CsHf25C20Sb10 (C2/m) / r2SCAN+rVV10 / energy of formation -0.96 eV per atom
K$_{4}$ZnO$_{3}$ (P$\bar{1}$), O interstitial ($\mathrm{O_{i}}$) / DFT-r2SCAN / binding energy of one added O atom 0.50 eV / volume that one added O atom takes up 14.5 Å³ / change of the cell's net moment with one O atom added 0.00 μB
Hf3Pb2C2 (P-3m1), (0001) surface / DFT-r2SCAN / surface energy 0.13 J/m²
ScTa3N4 (P-3m1) / DFT-r2SCAN / net moment 0.00 μB per atom
skippenite (Bi$_{2}$TeSe$_{2}$) (R$\bar{3}$m) / r2SCAN+rVV10 / density 7.53 g/cm³ / energy above competing phases 40 meV/atom / cohesive energy 2.93 eV/atom [lab value: density = 7.94 g/cm³ (skippenite, calculated from X-ray cell)]
Ru4Si7 (R3) / DFT-r2SCAN / volume 14.5 Å³ per atom
SiTe$_{2}$ (P6$_{3}$mc) / r2SCAN+rVV10 / barrier to sliding 1.39 meV/Å² / barrier to sliding, at the harder gap if there are two 1.39 meV/Å²
TlAg47S24 (Amm2) / r2SCANh / calculated band gap 1.76 eV
B$_{2}$AsP(01$\bar{1}$2) (P3m1) / r2SCAN+rVV10 (remark: may be polar) / surface energy 2.09 J/m²
Cs$_{5}$HI$_{4}$ (P4/m) / r2SCAN+rVV10 / net moment 0.00 μB per atom
SeO$_{2}$ (P2$_{1}$2$_{1}$2$_{1}$) / r2SCAN+rVV10 / bulk modulus 23 GPa
UO$_{2}$(SO$_{4}$) (P2$_{1}$/c) / r2SCAN+rVV10 / density 5.16 g/cm³ / energy above competing phases 27 meV/atom / cohesive energy 5.63 eV/atom [lab value: UO2(SO4) (phase not stated): density = 5.24 g/cm³]
CuAl$_{3}$PN$_{5}$ (I$\bar{4}$2m) / DD-r2SCANH with spin-orbit coupling / calculated band gap 3.43 eV
Cu$_{2}$MgTiTe$_{4}$ (P$\bar{4}$2m) / r2SCAN+rVV10 / net moment 0.00 μB per atom
Cs$_{18}$Ti$_{4}$O$_{17}$ (P$\bar{1}$) / MS2 / energy of formation -2.00 eV per atom
Zn$_{2}$PtO$_{4}$ (Cmm2) / derived from HSE06, and from the study of doping limits (r2SCAN, against HSE06's band edges) / span between the two doping limits 1.34 eV
Be$_{4}$Zn$_{2}$As$_{2}$Te$_{3}$ (I$\bar{4}$m2) / DFT-r2SCAN / bulk modulus 65 GPa
La$_{2}$Pt$_{6}$Si(10$\bar{1}$1) (R$\bar{3}$m) / DFT (LDA) / surface energy 1.45 J/m²
CuGaGeS4 (I-4), (001) surface, slab: large / the study of adsorption in HSE06 (starting from r2SCAN's structures) / adsorption energy of CO by HSE06 -0.71 eV
LaBi$_{2}$Cu$_{3}$O$_{3}$Se$_{3}$ (Pmmn) / DFT-r2SCAN / shear modulus 35 GPa / Young's modulus 93 GPa
ordered LaGe$_{0.5}$Si$_{1.5}$(112) (Imm2) / RPBE / adsorption energy of whole N2 in RPBE -0.11 eV
TiNi$_{4}$Al$_{3}$ (R$\bar{3}$m) / DFT-r2SCAN / energy of formation -0.64 eV per atom
CsLu2CuTeSe3 (Cmc21) / r2SCAN+rVV10 / shear modulus 28 GPa / Young's modulus 71 GPa
Ti$_{2}$Ir$_{3}$ (I4/mmm) / DFT-r2SCAN / net moment 0.00 μB per atom
Pt$_{4}$Ga$_{3}$Ge$_{4}$ (P6$_{3}$/mmc) / DFT-r2SCAN / net moment 0.00 μB per atom
NiCo$_{3}$Sn$_{6}$Te$_{6}$(10$\bar{1}$1) (R$\bar{3}$), slab: large / the study of adsorption in BEEF-vdW (on RPBE's structures) / spread of the adsorption energy of H over BEEF-vdW's ensemble 0.08 eV / spread of the adsorption energy of O over BEEF-vdW's ensemble 0.34 eV / spread of the adsorption energy of H less that of O over BEEF-vdW's ensemble 0.33 eV
Mg$_{2}$Sc$_{2}$Sn$_{2}$O$_{9}$ (P$\bar{3}$c1) / DFT-r2SCAN / density 5.01 g/cm³ / energy above competing phases 43 meV/atom / cohesive energy 5.69 eV/atom
LiBeSb (P4/nmm) / DFT-HSE06 / calculated band gap 1.07 eV
Ni$_{8}$CoGe$_{7}$Te$_{8}$O$_{48}$ (P312) / r2SCAN+U / energy of formation -1.39 eV per atom
Ga$_{19}$Sn$_{5}$IrO$_{40}$ (Cm) / G0W0 with spin-orbit coupling / calculated band gap 2.38 eV
Hf$_{2}$Ru$_{4}$SnGe (P4/mmm) / DFT-HSE06 / calculated band gap 0.42 eV
ZnThSe3 (Cmcm) / DFT-HSE06 / calculated least direct gap 1.50 eV / calculated band gap with spin-orbit coupling 1.39 eV